DFT results

- SnCdKCs (space group Amm2), neutral vacancy on the cesium sublattice (V_Cs), periodic cell with 32 atoms: PBEsol+D3 (remark: doubtful: the moment doesn't fit the electron count, so bands are partly filled on this k-mesh) net spin moment of the cell 0.741 μB, largest spin moment on one atom 0.192 μB
- Mo5Ta4Ti (space group P4/mmm), (110) facet, 9.0 Å thin film: HISS density of states within about 0.2 eV of the Fermi level 0.610 states/eV per atom